Computed values

HgPb₃Te₄ (P4/mmm), under 8 GPa; PBEsol (remark: doubtful: the average over energy may be far from the value at the Fermi level itself, and can even change the other way); density of states within about 0.2 eV of the Fermi level 0.276 states/eV per atom
PtLaAs (I4₁md); HSE06; density of states within about 0.2 eV of the Fermi level 0.308 states/eV per atom; shear modulus (Hill average) 45.37 GPa; Young's modulus (Hill average) 120.4 GPa; elastic constant C11 177.8 GPa; elastic constant C12 73.33 GPa; elastic constant C13 81.32 GPa